DFT results

crystal & system & functional & remark & result \\
\hline
low-density amorphous InGaZnO$_{4}$ (5.24 g/cm³) & In atom (bonded to 5 O; 3.70 Å from the defect) at interstitial H (charge -1; as H on metal; nearest metals In at 1.8 Å, Zn at 2.7 Å, Zn at 2.7 Å, Ga at 2.9 Å and Ga at 3.3 Å) & LAK on r2SCAN geometries & such values missed their lab check, which had only other elements; a learned potential made the glass; usually not the lowest form at this charge & ¹¹⁵In quadrupole coupling C_Q (eQV_zz/h) 173 MHz \\
amorphous oxide with a metal composition of In:Ga:Zn = 2:1:2 & In atom (bonded to 6 O; 3.58 Å from the defect) at an O vacancy (charge 0; the missing O was bonded to 1 In, 1 Ga and 1 Zn; nearest metals Ga at 1.5 Å, Zn at 1.6 Å, In at 2.2 Å, Zn at 3.3 Å and Zn at 3.4 Å) & r2SCAN & such values missed their lab check, which had only other elements; a learned potential made the glass & ¹¹⁵In quadrupole coupling C_Q (eQV_zz/h) -193 MHz; η$_{Q}$ 0.66 \\
amorphous oxide with a metal composition of In:Ga:Zn = 1:4:1 & In atom (bonded to 5 O; to 6 O without the defect; 3.71 Å from the defect) at interstitial H (charge -1; as a hydroxyl; nearest metals Ga at 2.4 Å, Ga at 2.5 Å, Ga at 2.9 Å, In at 3.1 Å and Ga at 3.3 Å) & r2SCAN & such values missed their lab check, which had only other elements; a learned potential made the glass; metals trap two of the electrons, and in HSE06 such forms are almost never as stable as charge +1 & ¹¹⁵In quadrupole coupling C_Q (eQV_zz/h) 254 MHz; η$_{Q}$ 0.76 \\
amorphous In-Ga-Zn oxide (In:Ga:Zn = 3:1:2) & In atom (bonded to 6 O; 2.92 Å from the defect) at interstitial H (charge +1; as a hydroxyl; nearest metals In at 2.6 Å, In at 2.7 Å, In at 2.8 Å, Ga at 2.8 Å and In at 2.9 Å) & r2SCAN & such values missed their lab check, which had only other elements; a learned potential made the glass & ¹¹⁵In quadrupole coupling C_Q (eQV_zz/h) 231 MHz; η$_{Q}$ 0.44 \\
amorphous oxide with a metal composition of In:Ga:Zn = 2:1:3 & In atom (bonded to 5 O; 3.78 Å from the defect) at an O vacancy (charge 0; the missing O was bonded to 2 In and 1 Zn; nearest metals Zn at 1.7 Å, In at 1.9 Å, In at 2.1 Å, In at 3.3 Å and Zn at 3.5 Å) & HSE06 on r2SCAN geometries & such values missed their lab check, which had only other elements; a learned potential made the glass; it may ionize in a larger cell & ¹¹⁵In quadrupole coupling C_Q (eQV_zz/h) -173 MHz \\
amorphous oxide with a metal composition of In:Ga:Zn = 2:1:1 & In atom (bonded to 5 O at 2.04 to 2.45 Å), pristine structure from quench run 3 & LAK on r2SCAN geometries & such values missed their lab check, which had only other elements; a learned potential made the glass; the sign means little, as η is near 1 & ¹¹⁵In quadrupole coupling C_Q (eQV_zz/h) -189 MHz \\
amorphous oxide with a metal composition of In:Ga:Zn = 1:3:2 & In atom (bonded to 5 O at 2.06 to 2.32 Å), pristine structure from quench run 1 & r2SCAN & such values missed their lab check, which had only other elements; a learned potential made the glass & ¹¹⁵In quadrupole coupling C_Q (eQV_zz/h) 403 MHz; η$_{Q}$ 0.20 \\
amorphous oxide with a metal composition of In:Ga:Zn = 2:2:1 & In atom (bonded to 5 O at 2.02 to 2.30 Å), pristine structure from quench run 3 & r2SCAN with semicore states & such values missed their lab check, which had only other elements; a learned potential made the glass & ¹¹⁵In quadrupole coupling C_Q (eQV_zz/h) -260 MHz \\
amorphous oxide with a metal composition of In:Ga:Zn = 1:1:4 & In atom (bonded to 5 O at 2.06 to 2.38 Å), pristine structure from quench run 1 & HSE06 on r2SCAN geometries & such values missed their lab check, which had only other elements; a learned potential made the glass & ¹¹⁵In quadrupole coupling C_Q (eQV_zz/h) 162 MHz \\
amorphous In2O3 & In atom (bonded to 5 O and 1 H; to 6 O without the defect; 2.06 Å from the defect) at an O vacancy holding one H (charge +1; as H on metal; the missing O was bonded to 4 In; nearest metals In at 1.9 Å, In at 2.2 Å, In at 2.3 Å, In at 2.5 Å and In at 3.7 Å) & r2SCAN & such values missed their lab check, which had only other elements; a learned potential made the glass & ¹¹⁵In quadrupole coupling C_Q (eQV_zz/h) 341 MHz; η$_{Q}$ 0.50 \\
amorphous In-Ga oxide (In:Ga = 2:1) & In atom (neighbours O at 2.11, 2.20, 2.22, 2.22 and 2.32 Å; H at 1.94 Å; nearest metal Ga at 3.06 Å; 1.94 Å from the defect) at an O vacancy holding one H (charge +1; as H on metal; the missing O was bonded to 3 In and 1 Ga; nearest metals In at 2.1 Å, Ga at 2.1 Å, In at 2.4 Å, In at 2.6 Å and In at 3.3 Å) & LAK on r2SCAN geometries & such values missed their lab check, which had only other elements; a learned potential made the glass; the sign means little, as η is near 1 & ¹¹⁵In quadrupole coupling C_Q (eQV_zz/h) -110 MHz; η$_{Q}$ 0.90 \\
amorphous indium-zinc oxide (5:1 In:Zn) & In atom (bonded to 6 O; 3.98 Å from the defect) at an O vacancy (charge +2; the missing O was bonded to 4 In; nearest metals In at 2.1 Å, In at 2.2 Å, In at 2.4 Å, In at 2.8 Å and In at 3.6 Å) & HSE06 on r2SCAN geometries & such values missed their lab check, which had only other elements; a learned potential made the glass & ¹¹⁵In quadrupole coupling C_Q (eQV_zz/h) -343 MHz \\
amorphous In-Zn oxide (In:Zn = 1:2) & In atom (bonded to 6 O; 2.64 Å from the defect) at interstitial H (charge +1; as a hydroxyl; nearest metals Zn at 2.5 Å, Zn at 2.6 Å, In at 2.6 Å, In at 2.6 Å and Zn at 2.8 Å) & HSE06 on r2SCAN geometries & such values missed their lab check, which had only other elements; a learned potential made the glass & ¹¹⁵In quadrupole coupling C_Q (eQV_zz/h) -90 MHz \\
amorphous oxide with a metal composition of In:Ga:Zn = 10:1:1 & In atom (bonded to 6 O at 2.09 to 2.27 Å), pristine structure from quench run 3 & LAK on r2SCAN geometries & such values missed their lab check, which had only other elements; a learned potential made the glass & ¹¹⁵In quadrupole coupling C_Q (eQV_zz/h) 229 MHz \\
amorphous indium-zinc oxide (1:3 In:Zn) & In atom (neighbours O at 2.06, 2.14, 2.22 and 2.28 Å; H at 1.77 Å; nearest metal Zn at 3.04 Å; 1.77 Å from the defect) at an O vacancy holding two H (charge 0; as two H on metals; the missing O was bonded to 3 In and 1 Zn; nearest metals In at 2.1 Å, Zn at 2.1 Å, In at 2.2 Å, In at 2.6 Å and Zn at 2.9 Å) & HSE06 on r2SCAN geometries & such values missed their lab check, which had only other elements; a learned potential made the glass & ¹¹⁵In quadrupole coupling C_Q (eQV_zz/h) -293 MHz; η$_{Q}$ 0.69 \\
amorphous indium-gallium oxide (1:1 In:Ga) & In atom (bonded to 5 O at 2.04 to 2.21 Å), pristine structure from quench run 1 & LAK on r2SCAN geometries & such values missed their lab check, which had only other elements; a learned potential made the glass & ¹¹⁵In quadrupole coupling C_Q (eQV_zz/h) -148 MHz \\